{"compound": "subsurface interstitial B under the Rh(110) surface", "system": "1.6 B atoms/nm², most stable site 2.15 to 4.3 Å deep", "method": "rev-vdW-DF2", "height of B above the clean surface's top atoms [Å]": -3.86, "distance from B to the nearest Rh [Å]": 2.02, "Bader charge of B [e]": 0.36}